First-principles data

optB88-vdW//rev-vdW-DF2 predicts that an adlayer of Al(CH3) on Ir(100) (1.19 nm² cell) (remark: not checked against measurements; a forced packing, past saturation) has an E_f per adsorbate at 10.9 nm⁻² (average, referenced to Al(s), CH₄(g) and H₂(g)) of -1.57 eV, an E_f per adsorbate at 11.8 nm⁻² (average, referenced to Al(s), CH₄(g) and H₂(g)) of -1.22 eV and an E_f per adsorbate at 13.4 nm⁻² (average, referenced to Al(s), CH₄(g) and H₂(g)) of -0.49 eV. ωB97X-D3(BJ) gives the transition state of the gas-phase ligand exchange In(CH3)3 + SiCl(CH3)3 → In(CH3)2Cl + Si(CH3)4 (singlet path) a r_In–C (breaking bond) of 2.27 Å, an In-C Mayer bond order (breaking bond) of 0.64, a r_Si–Cl (breaking bond) of 2.43 Å, a Si-Cl Mayer bond order (breaking bond) of 0.59, a forming In–Cl bond length of 2.55 Å and a Mayer bond order of the forming In-Cl bond of 0.43. PBEsol on HSE06 geometries predicts that a Na substitutional on Al in corundum (Al₂O₃) (charge +1, spin 3/2, about C3 symmetry, nucleus: O with 4 Al at 1.87 to 2.03 Å, 2.17 Å from the atom with the most spin, mean of 3 alike) (remark: the ground state is unsure) has an isotropic hyperfine interaction with the oxygen-17 nucleus of -11.3 MHz, an anisotropic part b of the ¹⁷O hyperfine interaction (A∥ = a_iso + 2b) of -14.6 MHz, a ¹⁷O quadrupole coupling constant of -4.45 MHz and an integrated spin magnetization in the atom's Voronoi volume of 0.271 electrons. DFT-PBEsol gives randomly distributed Ni vacancies in Ni₃Al in Pm3̄m, #221 (defect concentration 16% on the Ni sublattice, 12.0 per 100 sites overall, FM starting configuration) (remark: a cell changed shape, which a film might not allow) a root-mean-square displacement of atoms from their ideal lattice positions of 0.14 Å and a maximum principal strain relative to the perfect crystal at equal volume, in any cell, ±2 percentage points of 3.9 %. HSE06 on r2SCAN geometries predicts that an O atom (bonded to 3 In and 1 Ga; 2.85 Å from the defect) at an O vacancy holding one H (charge +1; as H on metal; the missing O was bonded to 2 In and 1 Ga; nearest metals Ga at 1.9 Å, In at 2.1 Å, In at 2.2 Å, In at 3.4 Å and In at 3.6 Å) in amorphous indium gallium oxide with an atomic In:Ga ratio of 2:1 (remark: such values missed their lab check; a learned potential made the glass) has a ¹⁷O C_Q of 2.43 MHz. PBEsol on HSE06 geometries gives an N dangling bond (backed by two Si and one Ga) (charge -1; 1.2 Å into the amorphous Si3N4 from the interface at the Ga face (0001) of GaN; nearest its centre are N at 0.0 Å, Si at 1.7 Å and Si at 1.7 Å) in a stack of Si₃N₄ on the polar planes of GaN (remark: atoms' shifts narrowly missed their lab check; one small model of the interface) a defect-induced initial-state N 1s CLS of a single atom at 0.0 Å from the centre of the defect of -2.09 eV, an initial-state contribution to the defect-induced Si 2p binding-energy shift ΔE_B of an individual atom 1.7 Å from the defect center (algebraically lower of 2 distinct shifts at that distance) of -0.88 eV, an initial-state Si 2p core-electron binding energy shift (ΔCEBE) induced by the defect on one atom lying 1.7 Å from its centre, the higher in value of 2 classes at that radius of -0.75 eV, a defect-induced initial-state Ga 2p CLS of a single atom at 1.9 Å from the centre of the defect of -0.74 eV, a defect-induced initial-state N 1s CLS of a single atom at 2.7 Å from the centre of the defect of -0.67 eV and a defect-induced N 1s BE shift without final-state effects (mean of 2 atoms 2.8 Å from the defect center) of -0.51 eV. transition-state theory on RPBE with r2SCAN+rVV10's prefactor predicts that Ag_1 on clean NiAl(110) (remark: the same calculation in r2SCAN+rVV10 missed its lab check on barriers) has a hopping rate per path in the easiest direction at 25 °C of 1.8e+08 s⁻¹, a hopping rate per path in the easiest direction at 100 °C of 1.1e+09 s⁻¹, a hopping rate per path in the easiest direction at 250 °C of 9e+09 s⁻¹ and a hopping rate per path in the easiest direction at 400 °C of 2.9e+10 s⁻¹. r2SCAN+rVV10 predicts that a shorted metal-ferroelectric-metal structure of Pca2_1 HfO₂(111) with Ru(0001) as top and bottom electrodes (6 cation planes thick, hcp Ru strained to fit the film, abrupt single-domain model, polarization counted from cubic fluorite, with 1 O removed for each outermost cation at its top interface, polarized toward the top interface) (remark: not checked against measurements) has a top-interface n-type SBH change from its stoichiometric value of -0.73 eV. PBEsol ΔSCF on r2SCAN+rVV10 geometries predicts that a C atom (in a molecule with no bond to the surface; bonded to 2 H and 2 C) of intact adsorbed (3-aminopropyl)triethoxysilane on α-cristobalite SiO₂(101) slab terminated by 2.4 Me3SiO and 2.4 OH groups per nm² of surface (at a coverage of 0.61/nm²) (remark: its lab check passed, but had no case like this; one of several forms of this termination) has a C 1s binding energy (referenced to the vacuum level of the adsorbate-free surface, calibrated to one measured line) of 289.71 eV. rev-vdW-DF2 predicts that the deposition reaction TiI₄ + 2 SiHCl₃ + 4 H₂ → TiSi₂ + 6 HCl + 4 HI (solid TiSi₂, all other species gaseous) (remark: this method missed its lab check, putting depositions too far uphill) has a reaction energy without zero-point or thermal corrections of 7.24 eV, a Δ_rG at 200 °C, p_i = 1 bar for every gas of 5.10 eV, a Δ_rG at 300 °C, p_i = 1 bar for every gas of 4.69 eV and a Δ_rG at 400 °C, p_i = 1 bar for every gas of 4.27 eV. r2SCAN+rVV10//rev-vdW-DF2 predicts that cyclo[C(CH₃)(SiH₂)CHCHCHCH]* dissociating to (MeCp)* + SiH₂* on the silicon-terminated HfSi(210) surface (axes b < c < a) (remark: not checked against measurements) has a reaction energy E_rxn, non-interacting separate adsorbates of -0.85 eV. ωB97X-D3(BJ) predicts that the ligand-exchange pathway from NbI₅ + Al(C₂H₅)₃ to Nb(C₂H₅)I₄ + Al(C₂H₅)₂I in the gas phase has a r(Nb–I) of the reacting bond in the first reactant of 2.60 Å, a Mayer bond order of the first reactant's reacting niobium–iodine bond of 1.27, a Hirshfeld charge of Nb in the first reactant of 0.46 e, a second reactant's reacting Al–C bond length of 1.96 Å, a Mayer bond order (MBO) of the reactive Al–C bond in the second reactant of 1.03 and a Hirshfeld atomic charge q(Al) in the second reactant of 0.57 e. r2SCAN+rVV10 gives a single C adatom on bare cubic TaN(100), distorted (remark: not checked against measurements; the adatom is metastable, as it's lower once it enters or rearranges the surface; the slab's magnetism may be an artefact; a soft, vacancy-free slab, unlike the real crystal) a ΔE_ads from the free atom (negative = exothermic) of -7.297 eV. DFT-r2SCAN gives an O atom (bonded to 3 In and 1 Zn; 3.08 Å from the defect) at interstitial H (charge +1; as a hydroxyl; nearest metals Zn at 2.4 Å, Zn at 2.5 Å, In at 2.6 Å, In at 2.9 Å and Zn at 2.9 Å) in amorphous indium zinc oxide with an atomic In:Zn ratio of 1:3 (remark: such values missed their lab check; a learned potential made the glass; includes a lasting rearrangement of the glass) a ¹⁷O C_Q of 2.37 MHz and a quadrupolar asymmetry of 0.76. LAK on r2SCAN geometries predicts that an O atom (bonded to 3 Ga; 2.45 Å from the defect) at interstitial H (charge -1; as a hydroxyl; nearest metals Ga at 2.4 Å, Ga at 2.5 Å, Ga at 2.5 Å, Ga at 2.7 Å and Ga at 2.8 Å) in amorphous indium gallium oxide with an atomic In:Ga ratio of 1:5 (remark: such values missed their lab check; a learned potential made the glass; metals trap two of the electrons, and in HSE06 such forms are almost never as stable as charge +1) has a ¹⁷O C_Q of 5.30 MHz. HSE06 on r2SCAN geometries gives hexagonal wurtzite CdS (P6₃mc) containing 5.5×10²⁰ Ga per cm³ on Cd sites, 2.78% of them (ordered doping with neutral centers, lattice parameters constrained to undoped r2SCAN+rVV10 values, excluding spin-orbit coupling) (remark: not checked against measurements) a penetration of the Fermi level into the conduction band of 0.957 eV. r2SCAN+rVV10 predicts that the etch step *GaCl2 + HCl(g) → *GaCl2-Cl + H (on 1 As), where Cl is shared with Ga (HCl splitting its H-Cl bond; once the site has reacted with 2 HCl) on clean In₀.₅Ga₀.₅As(110) surface (A_cell = 1.46 nm²) (remark: the alloy is an ordered stand-in; the reference surface relaxed to a lower form; the site starts with other ligands than the equation's; charges from the smooth valence density) has a net Bader charge on the atoms originating from the gas, with the products adsorbed of -0.82 e. r2SCAN+rVV10 gives monoclinic P21/c Hf₀.₅Zr₀.₅O₂ with 12.5% cation-site Ga doping and 3.12% of O sites vacant for charge compensation (coherent with the (111) plane of the polar phase at +2% biaxial strain, in its own most stable orientation, one SQS supercell (Hf₁₄Zr₁₄Ga₄O₆₂)) (remark: not checked against measurements; the polar phase is strongly distorted) a ΔE relative to the polar Pca2_1 film of 1.8 meV per formula unit. DD-PBE0 on HSE06 geometries gives a Sr substitutional on Ga in wurtzite GaN (net charge 0, electron spin 1/2, roughly Cs local symmetry) a total spin-up minus spin-down population of the Ga atoms of -0.02 electrons, a total spin-up minus spin-down population of the N atoms of 0.97 electrons and a total spin-up minus spin-down population of the Sr atoms of 0.05 electrons. r2SCAN+rVV10 gives wurtzite AlN with Be on 12.5% of the cation sites and Zr on 12.5% of the cation sites (stress-free, one quasi-random Al36Be6Zr6N48 cell, uniform polarization reversal through the layered hexagonal structure) (remark: not checked against measurements) a polarization switching barrier of 173.9 meV per formula unit, an energy offset of the reversed-polarization state from the starting state, without dopant migration of -3.5 meV per formula unit and a ferroelectric polarization P_s along c, half of the total reversal 2P_s of 120.3 μC cm⁻². r2SCAN+rVV10 gives a loss peak (mostly the N-H stretch of weakly hydrogen-bonded NH bonded to two Si) in the infrared difference spectrum (after less before, reacting groups only, field normal to the surface, 20 cm-1 line width) of the step N-HfCl3* + NH3 → N-HfCl2(NH2)* + HCl (earlier: HfCl4 binds at N-H and loses Cl as HCl) on β-Si3N4(0001) with 6.0 NH2 and 6.0 NH per nm² (1.5 nm² cell) (remark: such values missed their lab check in r2SCAN+rVV10; the product may have lower forms) a harmonic frequency of 3492 cm-1. r2SCAN with HSE06 band edges predicts that a Pb substitutional on Dy in C-type Dy₂O₃ (Wyckoff 8a site, 6-fold coordinated by O, mean neighbour distance 2.28 Å) (remark: spin-orbit coupling matters here, and is left out; the host's gap may be too narrow; this method missed its lab check; 4f levels left out) has a transition level (+/-) above E_v of 2.56 eV and a transition level (+/-) below E_c of 2.90 eV. HISS predicts that an unsaturated Ga bond with As_2O back-bonds near the interface of Al₂O₃ on cation-terminated In₀.₅Ga₀.₅As(001) (0.5 Å into the In0.5Ga0.5As from interface 2, the lower cation-terminated (001) face of In0.5Ga0.5As against Al2O3, total charge -1, reaction: Ga-H → H in one of that atom's back bonds) (remark: one path at one site in one model; the bonds that change differ from those named; not checked against measurements) has an energy of the initial state relative to the neutral passivated site alone and an electron at the conduction edge of In0.5Ga0.5As of 0.75 eV, an energy of the transition state relative to the neutral passivated site alone and an electron at the conduction edge of In0.5Ga0.5As of 2.27 eV and an energy of the final state relative to the neutral passivated site alone and an electron at the conduction edge of In0.5Ga0.5As of 1.79 eV. DD-PBE0 on r2SCAN+rVV10 geometries predicts that (Pb, H) co-doped anatase TiO₂ (1 Pb_Ti + 2 H_i in 16 f.u.) (relaxed to zero stress, lowest-energy configuration sampled, SG C2) (remark: not checked against measurements) has a calculated band gap of 2.69 eV. DLPNO-CCSD(T)/CBS//B3LYP-D4 plus ωB97M-V/SMD solvation predicts that the aqueous cleavage of the Si-C bond of SiF3-CH2OH (a cluster model of a low-k film, as made or after a plasma) by OH⁻ (3 further explicit waters, etchant at 1 mol/L, an alternative to the lowest path found, associative path) (remark: this method missed its lab check) has an activation free energy at 25 °C (largest rise from the reactants or any earlier minimum) of 150.7 kJ mol⁻¹. CCSD(T)//ωB97X-D3(BJ) gives the gas-phase dissociative electron attachment e⁻ + SnCl3(OMe) → SnCl2(OMe) + Cl⁻ (remark: not checked against measurements) a thermodynamic energy threshold E_thr at 0 K of 0.11 eV. CCSD(T)//ωB97X-D3(BJ) gives the ligand-exchange pathway from WH₂(O)Cl₂ + AlH₃ to WH₃(O)Cl + AlH₂Cl in the gas phase (remark: not checked against measurements) a reaction enthalpy ΔH_r (298 K) of -64.5 kJ mol⁻¹. DFT-r2SCAN predicts that an O atom (bonded to 1 In and 3 Zn; 2.99 Å from the defect) at an O vacancy holding two H (charge +2; as one H on metal and a hydroxyl; the missing O was bonded to 2 In and 2 Zn; nearest metals Zn at 1.9 Å, In at 2.4 Å, Zn at 2.7 Å, In at 2.7 Å and Zn at 3.1 Å) in amorphous indium zinc oxide with an atomic In:Zn ratio of 1:2 (remark: not checked against measurements; a learned potential made the glass; without the cell's charged background, about 0.2 eV higher per unit of positive charge; with the core hole its sign may differ) has an O 1s binding energy shift without final-state effects, relative to the O average in the defect-free film of 0.19 eV and an initial-state contribution to the O 1s binding energy shift, referenced to the same atom with no defect present of 0.36 eV. RPBE//r2SCAN+rVV10 predicts that the reaction HCl(g) → Cl(surface) + 1/2 H2(g) on Rh(100) surface carrying 3.5 adsorbed chlorine atoms per nm², with no termination before adsorption (1.15 nm² slab cell) (remark: r2SCAN+rVV10 missed its lab check) has an integral reaction energy at this coverage, averaged from zero coverage of -0.90 eV. PBEsol on HSE06 geometries predicts that the complex formed by a S substitutional on N and a Ga substitutional on Al in 2H-AlN (charge 0, spin 1/2, about Cs symmetry, nucleus: N with 4 Al at 1.86 to 1.90 Å, 3.21 Å from the atom with the most spin) has an isotropic ¹⁴N hfcc of 22.4 MHz, a nitrogen-14 anisotropic hyperfine parameter (A∥ − a)/2 of 1.29 MHz, a ¹⁴N nuclear quadrupole coupling constant of -0.08 MHz and an integrated spin magnetization in the atom's Voronoi volume of 0.040 electrons. DFT-r2SCAN gives bulk ZnO (P63mc) in which molybdenum occupies 6.25% of the zinc positions (impurity density 2.6×10²¹ cm⁻³) (q = 0 dopants in a periodic supercell, undoped-host r2SCAN lattice parameters, site symmetry C_s, scalar-relativistic) (remark: not checked against measurements; another form is close in energy, and other methods may prefer it) a band velocity at E_F normalised to the undoped value after correction for band folding by the dopant array of 0.83, an unfolded spectral weight at the Fermi level of 80 %, a Mo contribution to the band at the Fermi level of 14 % and a percentage contribution of the replaced atom to the undoped band at the Fermi level of 2.6 %. optB88-vdW//rev-vdW-DF2 predicts that SiH₃SiH₂ on Co/Si-terminated CoSi(100) with preadsorbed Cp (1.9 nm⁻²) (slab cell with a surface area of 1.56 nm²) (remark: the same calculation in rev-vdW-DF2 missed its lab check on clean surfaces) has an energy of formation from SiH₄(g) and H₂(g) of -2.15 eV.